Calculated properties

Calculations on tetragonal BaCu8Zn4 (space group I4/mmm) with r²SCAN yield a Fermi-level DOS projected onto Ba 5d orbitals (per eV per Ba atom) of 1.13, a Fermi-level DOS projected onto Cu 3d orbitals (per eV per Cu atom) of 0.11 and a Fermi-level DOS projected onto Zn 3d orbitals (per eV per Zn atom) of 0.013. With r²SCAN, we obtain for tetragonal Pd15ZnBi4 (space group P4/mmm) a Fermi-level DOS projected onto Pd 4d orbitals (per eV per Pd atom) of 0.33, a Fermi-level DOS projected onto Zn 3d orbitals (per eV per Zn atom) of 0.004, a Fermi-level DOS projected onto Bi 6s orbitals (per eV per Bi atom) of 0.041 and a Fermi-level DOS projected onto Bi 6p orbitals (per eV per Bi atom) of 0.61.